First-principles data

When intermetallic AgZrRuRh [F4̄3m, No. 216] (same cell size and shape as MgZrRuRh) is calculated with r²SCAN, the electronic DOS in a window of about ±0.2 eV centered on the Fermi energy is 1.049 states/eV per atom, the avg. Fermi velocity v_F is 2.740 10⁵ m/s, the intraband plasma frequency ω_p (isotropic average) is 4.346 eV and the product of resistivity and electron mean free path, averaged over directions is 8.625 10⁻¹⁶ Ω m².